Computed values

GGA-PBEsol run on Rh (Fm3̄m), In solute atom at the (111) surface, substitutional In in the Rh edge row of a close-packed step (type B, triangular microfacet), In–In spacing 8.0 Å along the step, unreconstructed vicinal (332) with 12.3 Å terraces (remark: converged only to about 0.04 eV) finished: work-function shift Δφ with respect to the clean surface = -0.02 eV
GGA-PBEsol run on Al (Fm3̄m), Ag solute atom at the (111) surface, substitutional Ag in the Al edge row of a close-packed step (type B, triangular microfacet), Ag–Ag spacing 8.5 Å along the step, unreconstructed vicinal (332) with 13.1 Å terraces (remark: converged only to about 0.04 eV) finished: work-function shift Δφ with respect to the clean surface = 0.03 eV
GGA-PBEsol run on AlRu (Pm3̄m), atomic O adsorbate on the (110)-oriented surface, (5 4 1̄) stepped surface, unreconstructed, step direction [11̄1], terrace width 10.9 Å, one O every 10.3 Å along the step, O at the step bonding to 1 Al and 1 Ru edge atoms (remark: converged only to about 0.04 eV) finished: work-function shift Δφ with respect to the clean surface = 0.23 eV
GGA-PBEsol run on Cu (Fm3̄m), Ge solute atom at the (111) surface, Ge dopant occupying a surface Cu lattice site at the step foot, one dopant per 7.6 Å step length, non-reconstructed (332) vicinal slab, 11.7 Å terraces, close-packed B-step with a triangular microfacet (remark: converged only to about 0.04 eV) finished: work-function shift Δφ with respect to the clean surface = 0.07 eV